DFT results

| Crystal | Symmetry | System | Functional | Remark | Result | experimental value |
|---|---|---|---|---|---|---|
| trigonal Hg4SSeTe2 | #156 | - | Stillinger-Weber (force field) | - | c44 15.25 GPa; Poisson's ratio (Hill) 0.350; longitudinal acoustic velocity (polycrystalline average) 2.946 km s⁻¹; transverse sound velocity v_t of the polycrystalline aggregate 1.416 km s⁻¹; θ_D from elastic constants 152.7 K | - |
| trigonal ordered Cd0.2Mg0.8S | #156 | - | PET-OMat-S (machine-learned potential) | - | c44 18.23 GPa; Poisson's ratio (Hill) 0.343; longitudinal acoustic velocity (polycrystalline average) 5.532 km s⁻¹; transverse sound velocity v_t of the polycrystalline aggregate 2.703 km s⁻¹; θ_D from elastic constants 314.7 K | - |
| tetragonal YScN2 (yttrium scandium nitride) | #141 | - | PET-OMat-S+D3(BJ) (machine-learned potential) | - | c44 132.5 GPa; Poisson's ratio (Hill) 0.194; longitudinal acoustic velocity (polycrystalline average) 8.248 km s⁻¹; transverse sound velocity v_t of the polycrystalline aggregate 5.081 km s⁻¹; θ_D from elastic constants 712.5 K | - |
| cubic perovskite Cl3CsSn | - | - | MS2 | - | c44 5.80 GPa; Poisson's ratio (Hill) 0.311; longitudinal acoustic velocity (polycrystalline average) 3.302 km s⁻¹; transverse sound velocity v_t of the polycrystalline aggregate 1.730 km s⁻¹; θ_D from elastic constants 177.4 K | - |
| trigonal HfS5SeZr2 | #156 | - | PET-OMat-S+D3(BJ) (machine-learned potential) | - | c44 14.60 GPa; Poisson's ratio (Hill) 0.222 | - |
| B2 MnRh | - | - | r2SCAN+rVV10 | - | c44 112.9 GPa; maximum local spin moment 3.706 μ_B; Poisson's ratio (Hill) 0.293; longitudinal acoustic velocity (polycrystalline average) 5.749 km s⁻¹; transverse sound velocity v_t of the polycrystalline aggregate 3.109 km s⁻¹; θ_D from elastic constants 431.4 K | MnRh (tetragonal CuAu (L1_0) type, P4/mmm): ordered moment = 2.3 μB (for Mn, 77 K, neutron diffraction) |
| Ga2In2PSb3 | R3m | - | MACE-MPA-0 (machine-learned potential) | - | c44 18.44 GPa | - |
| cubic Mg3Ag2Te4 (magnesium silver telluride) | #215 | - | DFT-PBEsol | - | c44 13.65 GPa; Poisson's ratio (Hill) 0.382; longitudinal acoustic velocity (polycrystalline average) 3.365 km s⁻¹; transverse sound velocity v_t of the polycrystalline aggregate 1.472 km s⁻¹; θ_D from elastic constants 158.9 K | - |
| trigonal AsGa3PSb | #156 | - | DFT-PBEsol | doubtful | c44 34.12 GPa; Poisson's ratio (Hill) 0.263; Vickers hardness predicted by an empirical model 5.548 GPa; longitudinal acoustic velocity (polycrystalline average) 4.729 km s⁻¹; transverse sound velocity v_t of the polycrystalline aggregate 2.683 km s⁻¹; θ_D from elastic constants 309.3 K | - |
| trigonal Hg3S2Te | #156 | - | Stillinger-Weber (force field) | - | c44 17.67 GPa; Poisson's ratio (Hill) 0.357; longitudinal acoustic velocity (polycrystalline average) 3.154 km s⁻¹; transverse sound velocity v_t of the polycrystalline aggregate 1.485 km s⁻¹; θ_D from elastic constants 164.7 K | - |
| cubic intermetallic CuRu | #221 | - | DFT-PBE | - | c44 168.4 GPa; Poisson's ratio (Hill) 0.367 | - |
| trigonal ordered Ge0.25Si0.75 | #156 | - | PET-MAD-S 1.6 (machine-learned potential) | - | c44 44.43 GPa; Poisson's ratio (Hill) 0.238; Vickers hardness predicted by an empirical model 8.059 GPa; longitudinal acoustic velocity (polycrystalline average) 7.036 km s⁻¹; transverse sound velocity v_t of the polycrystalline aggregate 4.126 km s⁻¹; θ_D from elastic constants 495.4 K | - |
| VWCP | R3m | - | PET-OMAD-S (machine-learned potential) | - | c44 71.98 GPa; Poisson's ratio (Hill) 0.343; longitudinal acoustic velocity (polycrystalline average) 5.869 km s⁻¹; transverse sound velocity v_t of the polycrystalline aggregate 2.872 km s⁻¹; θ_D from elastic constants 421.2 K | - |
| EuZrS2F2 | P4mm | - | SevenNet-0 (machine-learned potential) | - | c44 44.78 GPa | - |
| cubic intermetallic ReNb | #221 | under 4 GPa pressure | DFT-PBE | - | c44 119.8 GPa; Poisson's ratio (Hill) 0.295; longitudinal acoustic velocity (polycrystalline average) 5.707 km s⁻¹; transverse sound velocity v_t of the polycrystalline aggregate 3.076 km s⁻¹; θ_D from elastic constants 404.5 K | - |
| tetragonal intermetallic MnFeCoNi | #99 | - | PET-OMat-S (machine-learned potential) | - | c44 143.6 GPa; Poisson's ratio (Hill) 0.062; longitudinal acoustic velocity (polycrystalline average) 4.919 km s⁻¹; transverse sound velocity v_t of the polycrystalline aggregate 3.362 km s⁻¹; θ_D from elastic constants 492.8 K | MnFeCoNi (Fm-3m): Poisson's ratio = 0.22 (polycrystal) |